Calculated properties

- (101)-oriented monoclinic ordered Ba₀.₄Sr₀.₄Ca₀.₂TiO₃ surface (Pm): DFT-r2SCAN (remark: may be polar) surface energy 1.30 J/m²
- orthorhombic BaCu₂SnSe₄ (BCTSe) (Ama2): DFT-HSE06 density-of-states mass of the holes in HSE06 0.98 mₑ, complexity factor of the holes in HSE06 0.9, hole mass in HSE06, in the lightest direction 0.71 mₑ, hole mass in HSE06, in the heaviest direction 1.66 mₑ, least vertical distance from the holes' band to the next, near its edge, in HSE06 0.07 eV, assured complexity factor of the holes in HSE06 0.9
- Sc10Ge3Sb3 (P-62m): the Boltzmann equation for a metal (on r2SCAN's electron-phonon coupling, with PBEsol's spin-orbit correction) mean free path of electrons at 300 K in r2SCAN, with any correction for spin-orbit coupling 3.9 nm, phonon-limited resistivity at 300 K in r2SCAN, with any correction for spin-orbit coupling 72.41 μΩ cm, resistivity at 300 K of a square wire 8 nm wide in r2SCAN, with any correction for spin-orbit coupling 97.7 μΩ cm, Drude lifetime of the electrons at 300 K in r2SCAN, with any correction for spin-orbit coupling 14.2 fs, ratio of the highest to the lowest resistivity by direction 1.11, phonon-limited resistivity at 300 K along the best direction 67.70 μΩ cm
- La3WO7 (Cmcm): DFT-HSE06 volume 14.7 Å³ per atom
- cubic ZnNi₄Zr (F-43m): Meep, on r2SCAN wire-grid extinction ratio at 248 nm 28.6 dB, wire-grid transmittance at 248 nm 49 %
- cubic BeCd₃Se₄ (P-43m): PBEsol, with the gap widened to HSE06's electronic permittivity with the gap widened to HSE06's 6.1, static permittivity with the gap widened to HSE06's 9.6
- NaCd3 (Fm-3m), (211) surface: r2SCAN+rVV10 work function 3.23 eV
- cubic Al₃CuNb₂ (P4₃32): DFT-r2SCAN formation energy -0.50 eV per atom
- (1-20)-oriented triclinic CuS₂Br₆ surface (P-1): r2SCAN+rVV10 surface energy 0.19 J/m²
- MgAlO(BO3) (Pnma): DFT-r2SCAN magnetic moment 0.00 μB per atom
- rhombohedral IrTe₆I₃ (R-3c): HSE06+D3 volume 31.7 Å³ per atom
- rhombohedral MnCaO₂ (R-3m): HSE06, on the structure from r2SCAN, of the electrons alone, at long wavelengths birefringence 0.022, refractive index 1.965